FePt6In (P4/mmm) / GGA-PBEsol / mean density of states in a window of roughly ±0.2 eV centred on E_F: 0.805 states/eV per atom / spin polarisation of the electronic states near the Fermi level: 2.94 % / largest local spin magnetic moment μ_spin: 3.279 μB / element-resolved orbital moment for the most magnetic element: 0.043 μB
Co8Ge (I4/mmm) / r²SCAN / mean density of states in a window of roughly ±0.2 eV centred on E_F: 0.842 states/eV per atom / spin polarisation of the electronic states near the Fermi level: -66.25 % / largest local spin magnetic moment μ_spin: 1.760 μB
A7 phosphorus, -3% biaxial strain in the (0001) plane / DFT-LDA / mean density of states in a window of roughly ±0.2 eV centred on E_F: 0.210 states/eV per atom / ⟨v_F⟩: 7.461 10⁵ m/s
Y2Co5P2 (P4/mmm) / PBEsol+SOC / mean density of states in a window of roughly ±0.2 eV centred on E_F: 0.645 states/eV per atom / largest local spin magnetic moment μ_spin: 0.433 μB / magnitude of the largest atomic orbital magnetic moment: 0.034 μB
In2BiTe (P4/mmm), on the lattice of In2BiSe / GGA-PBEsol / mean density of states in a window of roughly ±0.2 eV centred on E_F: 0.337 states/eV per atom / ⟨v_F⟩: 10.27 10⁵ m/s
TiPd2 (I4/mmm), +3% uniaxial strain along [100] / MS2 / mean density of states in a window of roughly ±0.2 eV centred on E_F: 0.565 states/eV per atom / ⟨v_F⟩: 3.786 10⁵ m/s
Ti2ZrRuN4 (P-6m2) / WC / mean density of states in a window of roughly ±0.2 eV centred on E_F: 0.677 states/eV per atom
ZrAgPb (I4/mmm) / SCAN / mean density of states in a window of roughly ±0.2 eV centred on E_F: 0.317 states/eV per atom
Y2Mn2Ga2B (C2/m), +1% biaxial strain in the (100) plane / r²SCAN / mean density of states in a window of roughly ±0.2 eV centred on E_F: 0.597 states/eV per atom / ΔE vs. the undeformed cell: 2.108 meV/atom / mean in-plane stress (negative in compression): 1.981 GPa
Ta2IrGe2 (P4/mbm) / GGA-PBEsol / mean density of states in a window of roughly ±0.2 eV centred on E_F: 0.790 states/eV per atom
Fe6In2SnSb (P-6m2) / GGA-PBEsol / mean density of states in a window of roughly ±0.2 eV centred on E_F: 0.850 states/eV per atom / spin polarisation of the electronic states near the Fermi level: -35.40 % / largest local spin magnetic moment μ_spin: 2.372 μB
PSe2 (R-3m) / HSE06+D3(BJ) / mean density of states in a window of roughly ±0.2 eV centred on E_F: 0.359 states/eV per atom
Ti4Mn3Pd (P4/mmm), +1.6% uniaxial strain along [110], other dimensions held / r²SCAN (remark: doubtful) / mean density of states in a window of roughly ±0.2 eV centred on E_F: 0.764 states/eV per atom / spin polarisation of the electronic states near the Fermi level: -53.14 % / largest local spin magnetic moment μ_spin: 2.690 μB / ΔE vs. the undeformed cell: 2.430 meV/atom / uniaxial stress (tension positive): 3.160 GPa
Cu2GaTiS4 (I-4), on the lattice of Cu2GaAlS4 / WC / mean density of states in a window of roughly ±0.2 eV centred on E_F: 0.355 states/eV per atom / spin polarisation of the electronic states near the Fermi level: 98.74 % / largest local spin magnetic moment μ_spin: 0.852 μB
Bi2AsSe2 (C2/m), on the lattice of Sb2AsSe2 / optB88-vdW / mean density of states in a window of roughly ±0.2 eV centred on E_F: 0.075 states/eV per atom
CoNiAl2 (Pmma), +2% biaxial strain in the (010) plane / vdW-DF-cx / mean density of states in a window of roughly ±0.2 eV centred on E_F: 0.509 states/eV per atom
SrRhIrGe2 (I-4m2), +1% biaxial strain in the (110) plane / HSE / mean density of states in a window of roughly ±0.2 eV centred on E_F: 0.192 states/eV per atom
MoCr3Al2C2 (P3m1) / DFT-LDA / mean density of states in a window of roughly ±0.2 eV centred on E_F: 0.732 states/eV per atom
Fe2Si (P-62m), at 1.5 GPa / mBEEF (remark: doubtful: it relaxed to a cell whose proportions differ from the given one's by over 8%) / mean density of states in a window of roughly ±0.2 eV centred on E_F: 0.410 states/eV per atom / spin polarisation of the electronic states near the Fermi level: -60.35 % / largest local spin magnetic moment μ_spin: 2.482 μB
MgTaCoAu (P4mm) / r2SCAN+rVV10 / mean density of states in a window of roughly ±0.2 eV centred on E_F: 0.769 states/eV per atom / ⟨v_F⟩: 3.339 10⁵ m/s
Ca2MgHgSb4 (I-4m2) / SOGGA (remark: doubtful: the k-mesh, or the interpolation on it, may be too coarse) / mean density of states in a window of roughly ±0.2 eV centred on E_F: 0.172 states/eV per atom
Ru5Mo3 (P4/mmm) / LAK (remark: doubtful) / mean density of states in a window of roughly ±0.2 eV centred on E_F: 0.732 states/eV per atom
Bi3S4 (R-3m), -1.6% biaxial strain in the (0001) plane / HISS / mean density of states in a window of roughly ±0.2 eV centred on E_F: 0.290 states/eV per atom
Gd2CoAl4Si2 (I4/mmm), +3% shear strain between [110] and [001] / GGA-PBEsol / mean density of states in a window of roughly ±0.2 eV centred on E_F: 0.375 states/eV per atom / spin polarisation of the electronic states near the Fermi level: -27.16 % / largest local spin magnetic moment μ_spin: 6.829 μB / ΔE vs. the undeformed cell: 2.940 meV/atom / shear component of the stress tensor: 1.767 GPa